formula, space group, case, theory, distance from oxygen to the furthest atom in its first coordination sphere [Å], relative volume change [%]
TiTa2NbO8, Immm, external pressure of 2 GPa, r2SCAN, 2.056, -0.798